DFT results

MS0 predicts that diamond cubic tin has a N(E) within ~0.4 eV of E<sub>F</sub> of 0.083 states/eV per atom.
WC predicts that La5YAu4Hg2 (I4mm) has a N(E) within ~0.4 eV of E<sub>F</sub> of 0.963 states/eV per atom.
DFT (PBEsol) gives NbRu<sub>2</sub>Pt (C2/m, No. 12) a N(E) within ~0.4 eV of E<sub>F</sub> of 0.730 states/eV per atom.
r2SCAN+rVV10 gives Rh<sub>2</sub>FeGa (P4/mmm, No. 123) a N(E) within ~0.4 eV of E<sub>F</sub> of 0.522 states/eV per atom, a spin polarization P close to the Fermi level of -51.52 % and a highest spin moment of any atom of 3.369 μB.